α-quartz SiO2 (P3221), C on O's site, charge +2, C1 symmetry, local vibrational mode: the only one found about its light atoms, mainly a stretch of O-C by DFT-r2SCAN (remark: its lab check passed, but had no case like this; further local modes may be missing) -> harmonic vibrational frequency 1480 cm-1, harmonic wavenumber ν̃ with the defect's carbon-12 atom replaced by carbon-13 1447 cm-1, harmonic wavenumber after ¹⁶O → ¹⁸O isotopic substitution of one oxygen atom 1.27 Å from the defect's carbon 1448 cm-1
OH/H-terminated Si(100)-(2×1) (one of each per dimer, all OH on the same side of the dimer row), band of the Si-H stretch of SiH bonded to three Si (one mode per cell) at the reacting site before the step O-H* + HfCl4 → O-HfCl3* + HCl, 1.2 nm² surface cell by DFT-PBEsol -> average length of the stretching bonds 1.507 Å
gas-phase unimolecular decomposition of the Rh(CO)2(NO) cation to the Rh(CO)(NO) cation and neutral CO by ωB97M-V//ωB97X-D3(BJ) (remark: not checked against measurements; unsure, as CCSD(T) disagrees; the double hybrid and the other functionals disagree) -> reaction energy for dissociation at 0 K 1.25 eV
polar Pca2₁ ZrO2 containing Sc on 6.25% of cation sites together with compensating O-site vacancies on 1.56% of O sites, (001)-oriented film at +1% biaxial strain, single Zr30Sc2O63 special quasirandom structure by r2SCAN+rVV10 -> Sc effective coordination number 6.1, average bond length of Sc 2.145 Å, Zr effective coordination number 6.6, average bond length of Zr 2.149 Å, O effective coordination number 3.4, average bond length of O 2.148 Å
amorphous InGaZnO4, O atom (neighbours Zn at 2.02 Å (which has 5 O), In at 2.22 Å (6 O), In at 2.24 Å (6 O), In at 2.32 Å (6 O); 2.56 Å from the defect) at interstitial H (charge -1; as H on metal; nearest metals Ga at 1.6 Å, In at 2.5 Å, In at 2.8 Å, In at 3.1 Å and Ga at 3.2 Å) by r2SCAN ΔSCF (remark: not checked against measurements; a learned potential made the glass; usually not the lowest form at this charge; without the cell's charged background, about 0.2 eV higher per unit of positive charge) -> O 1s core-level shift (CLS) from the mean O binding energy in the pristine film -0.68 eV
bare RuAl(110), C atom (in C2H5; bonded to 3 H and C, and to Ru of the surface; one of 2 alike) of reacted GaEt3 (split into C2H5Ga (on Al and Ru) and 2 × C2H5 (on Ru)), coverage 1.00 per nm² by r2SCAN on r2SCAN+rVV10 geometries (remark: other products may be lower) -> net Bader charge of the carbon atom in the ground state -0.07 e, final-state Bader charge of C, including the core-hole charge -1.09 e, Bader electron gain ΔN of the adsorbate in response to core ionization (overestimates the transferred charge) 0.67
interstitial F at the Σ3 (112)[1-10] symmetric tilt grain boundary in fluorite CoSi2, 2.89 solute atoms per nm² by PBEsol + Landauer transport (remark: the same calculation in r2SCAN missed its lab check on pure metals' clean boundaries; may not be converged) -> change in specific resistance relative to the clean grain boundary 1.09 fΩ m², resistance–area product (RA) 2.70 fΩ m², mean reflection coefficient for electrons 68.8 %, Landauer conductance per unit cross-sectional area 0.2551 ×10¹⁵ S/m²
2H-MoS2, F-on-S substitution, using elemental reference phases for the atomic chemical potentials by r2SCAN+rVV10 with HSE06 band edges (remark: not checked against measurements) -> formation energy with the Fermi level at midgap -0.57 eV, q minimizing the formation energy E_f(q) at E_F = E_g/2 above the VBM 0.00 e
the gas-phase dissociative ionization e⁻ + WF3(OH) → WF2(OH)⁺ + F + 2 e⁻ by B2GP-PLYP-D3(BJ)//ωB97X-D3(BJ) (remark: not checked against measurements; a ground state's spin is unsure) -> thermochemical threshold at 0 K 13.17 eV
bixbyite In2O3 (Ia-3), Ir on In's site, in its lowest form at each charge by DFT-r2SCAN (remark: not checked against measurements) -> charge-state +2 relaxation volume, Fermi level pinned to the valence band edge -2.9 Å³, relaxation volume of the defect with charge +2, electron chemical potential at the CBM 7.9 Å³
entrance-channel complex of the gas-phase AlH(CH3)2 + Si2Cl6 → Al(SiCl3)(CH3)2 + SiHCl3 silylation, S = 0 by PBE0-D3(BJ)//ωB97X-D3(BJ) (remark: not checked against measurements) -> H_rel (298 K, separated reactants as zero) -33.4 kJ mol⁻¹
BAs (F-43m, no. 216), Shockley partial of 90° character, Burgers vector 1/6⟨112⟩, line along ⟨110⟩, glide plane (111), core structure: glide set, with the single-period reconstruction, dipole array with cores 16 Å apart by DFT-r2SCAN (remark: not checked against measurements; the cell has little or no gap, so it may not be converged) -> θ_min at the As core 84 degrees, maximum bond angle at the As core 143 degrees
the reaction CCH2CH2CHCCH2CHC* + O* → CCH2CH2CCCH2CHC* + OH* on Ir(211) by harmonic transition-state theory on RPBE//rev-vdW-DF2 -> lg(k_f/s⁻¹) at 200 °C, site-normalised, unit coverages -1.7, lg(k_f/s⁻¹) at 300 °C, site-normalised, unit coverages 0.9, lg(k_f/s⁻¹) at 400 °C, site-normalised, unit coverages 2.7, log10 of the backward rate constant in site⁻¹ s⁻¹ at 300 °C and unit coverages -4.4
bare tetragonal W2N(001), of the β-Mo2N type, RuO4 adsorbed, 1.46 nm² cell by r2SCAN+rVV10 (remark: not checked against measurements; the slab has a lower form) -> molecular adsorption energy (negative if bound) -11.46 eV
gas-phase reaction S(NEt2)2 → SH(NEt2) + EtN=CHMe by ωB97M-V//PBE0-D3(BJ) (remark: not checked against measurements; unsure, as CCSD(T) disagrees) -> single-step barrier height in enthalpy at 298 K 231.2 kJ mol⁻¹, activation Gibbs energy ΔG‡ at 298 K and 1 bar for a single step 232 kJ mol⁻¹, activation Gibbs energy ΔG‡ at 500 K and 1 bar for a single step 232 kJ mol⁻¹, activation Gibbs energy ΔG‡ at 700 K and 1 bar for a single step 232 kJ mol⁻¹
a-HfO2 (6.7 OH/nm²), N atom (bonded to 2 C, and to Hf of the surface) of intact adsorbed pyridine, adsorbate coverage of 0.84 per nm² by PBEsol ΔSCF on r2SCAN+rVV10 geometries (remark: its lab check passed, but had no case like this; one small patch, and a learned potential made the glass) -> N 1s core-electron binding energy (CEBE) from the adsorbate-free substrate's vacuum level on a scale anchored to one measured line 404.27 eV
clean TiN(100), reaction [C5H7O2]* + Mo(NMe2)4 → NMe2* + [C5H7O2]Mo(NMe2)3* (Mo(NMe2)4 = tetrakis(dimethylamido)molybdenum) at a full inhibitor layer of acetylacetone (enol) (bound by Hacac → C5H7O2* + ½ H2; 3.4 per nm²), less one molecule per cell,, 1.78 nm² periodic slab, gas held at 10 Pa by transition-state theory on optB88-vdW//r2SCAN+rVV10 (remark: not checked against measurements; an unconfirmed saddle; other bonds change too; with estimated vibrations) -> Arrhenius parameter E_a for the rate constant from the adsorbed state at 250 °C 2.47 eV, log10(k/s⁻¹) from the adsorbed state at 250 °C -15.8, log k_b (base 10, backward reaction, s⁻¹) at 250 °C -2.0, log10 of the site-normalised forward rate (s⁻¹) at 250 °C, reverse step neglected -23.4
gas-phase protonolysis TS for TiBr4 + HCl → TiBr3Cl + HBr, singlet-state reaction by ωB97X-D3(BJ) -> bond-breaking Ti···Br distance 2.64 Å, Ti–Br Mayer BO (bond being broken) 0.66, bond-breaking H···Cl distance 1.54 Å, H–Cl Mayer BO (bond being broken) 0.45, distance between the Ti and Cl atoms of the bond being made 2.43 Å, MBO of the forming Ti–Cl bond 0.70
dissociation of MoO(NH2)Cl* into MoOCl* and NH2* on Mo/N-terminated β-Mo2N(001) by r2SCAN+rVV10//rev-vdW-DF2 (remark: the same calculation in rev-vdW-DF2 missed its lab check) -> forward activation barrier from the adsorbed reactant 0.72 eV
rocksalt MgO, Mg vacancy, charge +2, spin 2, about D4h symmetry, nucleus: O with 5 Mg at 2.13 to 2.25 Å, with the most spin, mean of 4 alike by DD-PBE0 on HSE06 geometries (remark: HSE06, which gave the structure, may spread the hole too far) -> ¹⁷O A_iso -12.7 MHz, axial component of the ¹⁷O hyperfine tensor, (A∥ − A_iso)/2 -30.3 MHz, C_Q(¹⁷O) -15.4 MHz, Voronoi spin population of the atom 0.827 electrons
gas-phase complex formed between MoCl5 and SiH3NHSiH3 before they react to yield Mo(N(SiH3)2)Cl4 and HCl, doublet; second reactant: a molecular model of an imide bridge; surface modeled: silicon nitride by ωB97X-D3(BJ) -> r_H–Cl (bond formed during the reaction) 2.52 Å, H–Cl Mayer BO (bond made in the reaction) 0.00
substitutional chlorine impurity (Cl_O) in amorphous In-Ga-Zn-O of composition In:Ga:Zn = 2:2:1, O site originally coordinated by two Ga (1.82, 1.86 Å) and one Zn (1.95 Å), Fermi level at the CBM, referenced to ½Cl2 and ½O2 by DD-PBE0 (remark: a learned potential made the glass; not checked against measurements; one site in one model) -> defect formation energy, q = +1 2.44 eV
Cu3Au-type Mg3In by r2SCAN + Boltzmann transport with electron-phonon scattering (remark: this method missed its lab check) -> electron-phonon resistivity ρ_e-ph at T = 295 K 6.12 μΩ cm, electron mean free path λ at 295 K, from the ρλ product and the phonon-limited resistivity 15.7 nm
zincblende GaP, Ga vacancy, charge -1, spin 1, about C3v symmetry, nucleus: P with 4 Ga at 2.36 to 2.39 Å, 3.91 Å from the atom with the most spin, mean of 6 alike by DFT-HSE06 (remark: the isotropic part lacks core polarization) -> isotropic ³¹P hyperfine coupling constant 15.5 MHz, anisotropic part of the ³¹P hyperfine tensor, (A∥ − a_iso)/2 8.00 MHz
the reaction Ta(NH3)F5* → Ta(NH3)F4* + F* on N-terminated ε-TaN(10-11) by rev-vdW-DF2 -> length of the breaking Ta-F bond in the transition state 2.99 Å, TS imaginary mode frequency with a frozen slab (absolute value) 55 cm-1, net Bader charge of the adsorbate at the transition state -0.80 e, E_ZPE(TS) − E_ZPE(IS) -0.02 eV
amorphous 1:4:1 indium-gallium-zinc oxide, Zn atom (bonded to 4 O; 3.42 Å from the defect) at an O vacancy (charge +2; the missing O was bonded to 1 In and 2 Ga; nearest metals Ga at 2.6 Å, In at 2.7 Å, Ga at 3.1 Å, Ga at 3.3 Å and Zn at 3.4 Å) by DFT-r2SCAN (remark: such values missed their lab check; a learned potential made the glass; includes a lasting rearrangement of the glass) -> ⁶⁷Zn quadrupolar coupling constant C_Q 22.2 MHz, electric field gradient asymmetry parameter 0.67
fcc Cu, V_Cu-mediated Au_Cu diffusion, path: the lowest for long-range travel by DFT-r2SCAN (remark: a rival form or path lies close; the same calculation in PBEsol missed its lab check) -> activation volume for migration (positive when the barrier increases with pressure) 1.0 Å³, dE_m/dε for in-plane biaxial strain, (111) plane (ε > 0 in tension, min. over orientations) -35 meV/%, dE_m/dε for in-plane biaxial strain, (111) plane (ε > 0 in tension, max. over orientations) 8 meV/%, minimum strain derivative of the migration barrier over orientations, uniaxial stress along [100] (tensile strain positive) -63 meV/%, highest change in migration barrier per unit tensile strain over all orientations, uniaxial stress along [100] 29 meV/%
dissociation step *CCHCHCC → *CCHCHC + *C on the (211) facet of Rh by RPBE//rev-vdW-DF2 (remark: not checked against measurements) -> surface reaction energy ΔE, each adsorbate in its own cell -0.21 eV
polar orthorhombic (Pca21) ZrO2 with Ce on 6.25% of the cation sites, (111) film at +2% biaxial strain, one quasi-random Zr30Ce2O64 cell, single domain, axis 1 the long one and 3 along the polarization as counted from fluorite by r2SCAN+rVV10 (remark: not checked against measurements) -> elastic stiffness coefficient c11 (Voigt notation) 289 GPa, elastic stiffness coefficient c22 (Voigt notation) 363 GPa, elastic stiffness coefficient c33 (Voigt notation) 360 GPa, elastic stiffness coefficient c23 (Voigt notation) 114 GPa, elastic stiffness coefficient c13 (Voigt notation) 80 GPa, elastic stiffness coefficient c12 (Voigt notation) 105 GPa
N2O/anatase-TiO2(101), clean surface, molecular adsorption, coverage 0.86 nm⁻² by r2SCAN+rVV10 -> ΔE_ads (negative means binding) -0.52 eV
Cu2O(100) with 5.6 bridging OH/nm² (model of native copper oxide), bis(ethylcyclopentadienyl)ruthenium adsorbed on a full inhibitor layer of (dimethylamino)trimethylsilane (bound by SiMe3(NMe2) + H* → SiC3H9* + C2H7N; 2.8 per nm²), less one molecule per cell,, 1.43 nm² periodic slab, gas held at 10 Pa by transition-state theory on r2SCAN+rVV10 (remark: not checked against measurements; with estimated vibrations) -> log₁₀ of the equilibrium fractional surface coverage of the undissociated molecule at 250 °C, reactions excluded -6.8
Ga(iPr)3 adsorbed on hydroxylated α-Al2O3(0001), with 15.3 bridging OH per nm², molecular adsorption, coverage 0.73 nm⁻² by r2SCAN+rVV10 -> shortest Ga-O bond length between adsorbate and surface 2.28 Å, maximum change in Ga–C bond length upon adsorption 0.058 Å